Cd at the vanadium position in CaV₂O₆ (C2/m) (substitution level 1/6) was studied in PBEsol+SOC, where its net spin moment of the cell equals 2.999 μB, its largest spin moment on one atom equals 0.885 μB and its largest orbital moment on one atom, in size equals 0.016 μB.
Within GGA-PBEsol, Na at the Y position (site 1 of 2) in cubic Y₂O₃ (Ia-3) (substitution level 1/16) is found to have a net spin moment of the cell of 2 μB and a largest spin moment on one atom of 0.148 μB.
Within rVV10, Gd at the Hf position in CdI2-type HfS₂ (substitution level 1/9) (remark: doubtful) is found to have a net spin moment of the cell of 6.891 μB and a largest spin moment on one atom of 6.862 μB.
P at the Cu position in delafossite CuGaO₂ (R-3m) (P doping level: 14.3%) was studied in r2SCAN+D3(BJ), where its net spin moment of the cell equals 1.938 μB and its largest spin moment on one atom equals 0.335 μB.